MACE-MPA-0 (machine-learned potential) predicts that NPTi2 (space group R3m) has a formation energy of -1.40 eV per atom.

DFT-LDA predicts that BaCu3O5Sr (space group Amm2) has a formation energy of -1.78 eV per atom.

TM predicts that Ba2CaO5Si (space group P-42m) has a formation energy of -2.92 eV per atom.

PET-MAD-S 1.6 (machine-learned potential) predicts that BrF2Li (space group P63/mmc) has a formation energy of -1.79 eV per atom.